## tetragonal La2Pt3ZnGe4 (space group P-4m2, #115)
DFT (r2SCAN) results
Bader partial charge averaged over La sites: 1.62 e
Bader partial charge averaged over Pt sites: -1.23 e
Bader partial charge averaged over Zn sites: 0.17 e
Bader partial charge averaged over Ge sites: 0.07 e